First-principles data

| Compound | Space group | Method | Result |
|---|---|---|---|
| Ag4P3 | P21/m | r2SCAN+rVV10 | E_form 0.0 eV per atom |
| Mn3Fe8O16 (manganese iron oxide) | P2 | r2SCAN+U | compression modulus 171 GPa |
| Ba2ZnMoO6 (barium zinc molybdenum oxide) | R-3m | r²SCAN | E_form -2.6 eV per atom |
| Hf2Se5 (hafnium selenide) | Cmcm | r2SCAN+rVV10 | magnetization M 0.0 μB/atom |
| HfPtTeSe6 | P2_1/m | r2SCAN+rVV10 | E_form -0.6 eV per atom |
| AuGeSe3 | P-1 | r2SCAN+rVV10 | ρ 6.35 g/cc; energy above the convex hull of competing phases 104 meV/atom; E_coh 3.31 eV per atom |
| La3SrSbSe4 | Pnma | r²SCAN | average volume per atom 31 Å³/atom |
| Fe9In3O16 (iron indium oxide) | P1 | r2SCAN+U | ρ 5.65 g/cc |
| Ga2MoO6 (gallium molybdenum oxide) | P4_2/mnm | r2SCAN+U | ρ 5.93 g/cc |
| Al2Ru3MnZr6O2 | R-3m | r²SCAN | compression modulus 171 GPa |
| Mg5CrAs4 (magnesium chromium arsenide) | I2_12_12_1 | r2SCAN+rVV10 | calculated Eg 0.0 eV |
| YRuB2O6 | R-3 | HSE | calculated direct band gap 2.67 eV |
| BaGa4C5 (barium gallium carbide) | P2_1/m | r2SCAN+rVV10 | energy above the convex hull of competing phases 56 meV/atom; E_coh 5.50 eV per atom; Fermi-level density of states 0.18 per eV per atom |
| RbAgCl3 (rubidium silver chloride) | I4/mmm | HSEsol | E_form -1.1 eV per atom |
| Zn2Ti3O8 (zinc titanium oxide) | P6_3mc | DD-RSH-CAM with spin-orbit coupling | calculated smallest vertical gap relative to the band gap Eg, both from DD-RSH-CAM 0.10 eV |
| BaWF8 (barium tungsten fluoride) | P2_1/c | r²SCAN | ρ 5.21 g/cc; energy above the convex hull of competing phases -33 meV/atom; E_coh 5.02 eV per atom |